DFT results

Calculations on Ba substituting for Hf neighboring S substituting for O in baddeleyite-type hafnium dioxide (charge +1, spin 1/2, on the O site with 3 Hf at a mean 2.08 Å, about C1 symmetry, nucleus: Hf with 6 O at 2.02 to 2.22 Å and 1 S at 2.48 Å, 2.48 Å from the atom with the most spin) with DD-PBE0 on HSE06 geometries (remark: this charge is never the stable one; the isotropic part lacks core polarization) yield an isotropic hyperfine coupling constant of ¹⁷⁷Hf of -12.7 MHz and a dipolar ¹⁷⁷Hf hyperfine coupling constant T (A∥ = a_iso + 2T) of -0.93 MHz.